First-principles data

formula; symmetry; case; functional; remark; result
MgZn7O8; R3m; Co substituting for Zn (site 4 of 7), 1 in 21; HISS; doubtful; calculated widest gap near the Fermi level 3.195 eV
tetragonal InZn2LaMg; I-4m2; (100) face, 8.8 Å thick film; rev-vdW-DF2; doubtful: it includes the strain energy of another functional's geometry; surface energy 1.1 J/m²
orthorhombic AlNiRhY2; Imm2; -; mBEEF; -; density of states within about 0.2 eV of the Fermi level 0.723 states/eV per atom
Ga7AlTeSe7; P3m1; neutral Ga vacancy (site 4 of 7), 48-atom cell; r2SCAN+D4; doubtful; "net spin moment of the cell 0.125 μB; largest spin moment on one atom 0.020 μB"
monoclinic GaIn3As2Sb2; C2/m; (100) face, 6.7 Å thick film; DFT (r2SCAN); doubtful; work function 4.3 eV
monoclinic GaAlRu8TaZr5; P2/m; -; rev-vdW-DF2; -; calculated band gap 0.0 eV
Ta4W3Mo4; C2/m; (100) surface, 14.3 Å film; DFT (r2SCAN); -; density of states within about 0.2 eV of the Fermi level 0.746 states/eV per atom
rhombohedral SnAg3Se3; R-3; neutral Ag-on-Sn antisite (Ag_Sn), supercell size: 28 atoms; vdW-DF; -; density of states within about 0.4 eV of the Fermi level 0.256 states/eV per atom
CrB-type scandium monosilicide; Cmcm; Hf dopant on a Sc site (Hf_Sc), 1-in-14 replacement; r2SCAN-L; doubtful: it includes the strain energy of another functional's geometry; substitution energy 0.2 eV
rhombohedral yttrium oxychloride; -; Te dopant on a Cl site (Te_Cl), 1-in-8 replacement; r2SCAN+D3(BJ); -; net spin moment of the cell 1 μB
Sn4Au; -; (001) thin film, around 10 angstroms thick, outermost tin swapped out for antimony; DFT (PBEsol); -; "mean distance to the nearest neighbour 2.791 Å; height between the outermost atoms 8.586 Å; distance from a replaced site to the nearest atom of the rest of the film 2.721 Å"
orthorhombic Ca3SiO; Imma; Ti dopant on a Ca site (Ti_Ca) (11-fold site), dopant: Ti, 16.7%; hybrid DFT (HSE06); -; "calculated gap between filled and empty levels 0.000 eV; net spin moment of the cell 2 μB; largest spin moment on one atom 1.464 μB"
orthorhombic Zn3STe2; Imm2; (010) face, 12.4 Å thick film; BEEF-vdW; doubtful: it includes the strain energy of another functional's geometry; surface energy 0.3 J/m²
monoclinic SnY4SbSeS; P2/m; -; DFT (r2SCAN); -; formation energy -1.6 eV per atom
cubic CrAlLa6O2; Fm-3m; -; DFT (r2SCAN); doubtful: two programs disagree under PBEsol; "density 6.067 g/cm³; mean distance to the nearest neighbour 2.737 Å; lattice constant a 10.11 Å; mean distance from Al to its 12 nearest neighbours 3.575 Å; mean distance from Cr to its 12 nearest neighbours 3.575 Å"
Hf3TiSe6Te2; P2/m; Sb substituting for Se (next to 3 Hf), 1 in 24; SevenNet-0 (machine-learned potential); doubtful: it includes the strain energy of another functional's geometry; substitution energy 1.9 eV